DFT results

crystal, symmetry, case, method, remark, result
Ba3Bi2FeO9, #164, +6.75% shear strain between [11-20] and [1-100], HISS, -, net magnetization 0.31 μB per atom
Se2Te2TiW, #187, -, DFT-HSE06, doubtful: it includes the strain energy of another functional's geometry, formation energy per atom -0.57 eV/atom
MgPdPtTi, #216, -, DFT-PBEsol, -, lowest zone-centre optic mode frequency (negative when imaginary) 90.49 1/cm
CSiSn, #44, +1.2% biaxial strain in the (001) plane, DFT-PBEsol, -, average volume per atom 17.2 Å³ per atom
Hf2Ti2CN3, P-3m1, on the lattice of Hf2Zr2CN3, HSE03, -, mean density of states in a window of roughly ±0.2 eV centred on EF 0.267 states/eV per atom
Ag2HgO4Si, #121, -, DFT-r2SCAN, -, average volume per atom 14.5 Å³ per atom
ScFeGa5, P4/mmm, -, DFT-PBEsol, -, mean density of states in a window of roughly ±0.2 eV centred on EF 0.440 states/eV per atom
NaAsF6 (sodium hexafluoroarsenate), #148, -, DFT-r2SCAN, -, average volume per atom 13.1 Å³ per atom
S3TeZr2, #31, -, rev-vdW-DF2, -, average volume per atom 25.6 Å³ per atom
Mg2Sn2Se3Te, Cm, on the lattice of Mg2Pb2Se3Te, DFT-PBEsol, -, lowest zone-centre optic mode frequency (negative when imaginary) 47.65 1/cm
Ru2SnZr, #225, -, DFT (LDA), -, mean density of states in a window of roughly ±0.4 eV centred on EF 0.214 states/eV per atom
Au3Pt, #12, -, optB88-vdW, -, mean density of states in a window of roughly ±0.2 eV centred on EF 0.392 states/eV per atom; mean Fermi velocity ⟨vF⟩ 7.744 10⁵ m/s